| formula | symmetry | system | method | remark | electron affinity χ [eV] |
|---|---|---|---|---|---|
| monoclinic AlInS₃ | C2/m | 2D slab, 2 layers | optPBE-vdW | - | 5.6 |
| monoclinic La₃NPBi | P2₁/m | (0 1 0) surface plane, 4.3 Å film | PBEsol | - | 2.7 |
| MgHgSe2 | Pna21 | (100) surface, 14.8 Å film | LDA | - | 4.9 |
| monoclinic Cd₃O₂S | Cc | (0 1 0) surface plane, 5.7 Å film | PBEsol | - | 4.6 |
| rhombohedral TlLaSSe | R3m | (112̄0) surface plane, 8.6 Å film | HSE06 | - | 2.2 |
| rhombohedral HoOF | R3̄m | (0001) surface plane, 12.5 Å film | PBEsol | doubtful: the run may have ended in a false, metastable or unconverged electronic or spin state | 4.8 |
| orthorhombic TlO₄Cl | Pnma | (1 0 0) surface plane, 9.3 Å film | r2SCAN+rVV10 | - | 2.0 |
| In2GaP2Sb | Imm2 | (010) surface, 12.5 Å film | PBEsol | - | 3.9 |
| PtSiS | - | (100)-oriented film, about 9 Å thick, with O for the outermost S | MS-B86bl | - | 4.7 |
| monoclinic Sb₄STe₅ | Cm | 2D slab, 2 layers | r2SCAN+D4 | doubtful | 4.2 |
| trigonal ZnBaOS | P3m1 | (112̄0) surface plane, 8.0 Å film | LDA | - | 2.3 |
| tetragonal Ga₂In₃Sb₅ | I4̄m2 | (1 0 0) surface plane, 9.0 Å film | HSE06 | - | 3.8 |
| alpha-Zr₂N₂S | - | (112̄0) surface plane, 5.4 Å film | r2SCAN | - | 3.0 |
| trigonal TlScGeBr₆ | P312 | (112̄0) surface plane, 3.5 Å film | PBEsol | - | 3.7 |
| trigonal Co₂CdF₆ | P3̄1m | (101̄0) surface plane, 4.5 Å film | PBEsol | - | 4.8 |
| rhombohedral GaIn₃Te₄ | R3̄m | (112̄0) surface plane, 4.3 Å film | r2SCAN | - | 4.6 |